Computed values

Compound; Symmetry; Theory; Result
C4H4Mn3O10P2; P-1; r2SCAN+U+rVV10; "electron mass 16° off the [1−10] direction 3.4 m0; electron mass 17° off the [110] direction 3.9 m0; me* (19° from c*) 9.7 m0"
Ba2Pt4InBi3; P-4m2; r2SCAN+rVV10; "bare intraband plasma frequency ħω_p 3.81 eV; smallest principal Drude plasma energy ħω_p 2.36 eV; lowest-energy plasmon 11.28 eV; Q_LSP (−ε′/ε″) at 633 nm 0.39; opaque-surface solar absorptance α_sol 44 %; visible light transmission (VLT) through a 10 nm film 36 %"